NdFeTe$_3$ (P$\bar{1}$, No. 2) by r²SCAN+rVV10 → volume per atom 28 A^3/atom
FePdSnGeS$_4$ (P2$_1$, No. 4) by r²SCAN+rVV10 → E$_f$ -0.5 eV atom⁻¹
Sr$_3$CoNbN$_4$ (P$\bar{4}$2m, No. 111) by r2SCAN meta-GGA → density ρ 4.60 g/cc, formation energy with respect to competing phases 240 meV/atom, cohesive energy of the solid 4.79 eV atom⁻¹, density of states at the Fermi level 0.10 per eV per atom
BaFe$_2$S$_4$ (P4/nbm, No. 125) by r2SCAN meta-GGA → E$_f$ -1.2 eV atom⁻¹
SiI2 (P-3m1) by r²SCAN+rVV10 → density ρ 4.58 g/cc, cohesive energy of the solid 2.61 eV atom⁻¹
ZrMoN2 (P63/mmc) by r2SCAN meta-GGA → density ρ 8.20 g/cc, formation energy with respect to competing phases 343 meV/atom, cohesive energy of the solid 6.16 eV atom⁻¹, density of states at the Fermi level 0.26 per eV per atom
Cu$_3$SiO$_4$ (C2, No. 5) by HSE06 hybrid DFT → maximum magnetic moment on an individual atom 0.70 μ_B, saturation magnetization 0.00 T, energy of the lowest non-ferromagnetic order relative to the ferromagnetic state -2 meV per magnetic atom
CoAl$_2$Se$_4$ (P2$_1$/m, No. 11) by r²SCAN+rVV10 → maximum magnetic moment on an individual atom 2.25 μ_B, energy of the lowest non-ferromagnetic order relative to the ferromagnetic state -111 meV per magnetic atom
Cs$_2$TiS$_3$ (Cmcm, No. 63), (112) face by r²SCAN+rVV10 → surface formation energy 0.3 J m⁻²
Tl2GeS3 (Cmc21), (110) surface by r2SCAN meta-GGA (remark: perhaps lowered by a distortion) → surface formation energy 0.1 J m⁻²
Nb$_3$Ni$_2$Si$_3$ (Cmcm, No. 63) by r2SCAN meta-GGA → volume per atom 14 A^3/atom
Co$_2$IrB (Pnma, No. 62) by r2SCAN meta-GGA → maximum magnetic moment on an individual atom 1.66 μ_B, saturation magnetization 1.01 T, unsigned degree of spin polarisation at E$_F$ 59 %, energy of the lowest non-ferromagnetic order relative to the ferromagnetic state 39 meV per magnetic atom
InCrBr$_7$ (P$\bar{1}$, No. 2) by r²SCAN+U+rVV10 → density ρ 4.51 g/cc, formation energy with respect to competing phases 11 meV/atom
AlTiTaN4 (P4122) by r2SCAN meta-GGA → magnetic moment per atom 0.0 μB/atom
calcite-type SrCO$_3$, (10$\bar{1}$1) face by r2SCAN meta-GGA (remark: perhaps lowered by a distortion) → surface formation energy 0.4 J m⁻²
Mn$_2$Fe$_5$Be$_6$ (R$\bar{3}$m, No. 166) by DFT (PBEsol) → E$_f$ -0.1 eV atom⁻¹